First-principles data

PBEsol predicts that K₂RuF₆ (potassium ruthenium fluoride) (P3̄m1) has an average DOS within approximately ±0.4 eV of the Fermi level of 0.455 states/eV per atom, a near-EF spin polarization of -99.60 % and a highest spin moment of any atom of 1.251 μB.
r2SCAN+SOC gives a neutral Sc vacancy (14-fold site) in Sc4ZrO (P-1) (36-atom cell) an average DOS within approximately ±0.4 eV of the Fermi level of 1.060 states/eV per atom.
HSE06 gives a neutral native Sn interstitial (Snᵢ) in Sn₄Bi₂P (tin bismuth phosphide) (R3̄m) (simulation box of 28 atoms) an average DOS within approximately ±0.4 eV of the Fermi level of 0.331 states/eV per atom.
r²SCAN predicts that Ni substituting for Rh in Ca2Rh3As (R-3m) (1 in 12) has an average DOS within approximately ±0.4 eV of the Fermi level of 0.487 states/eV per atom.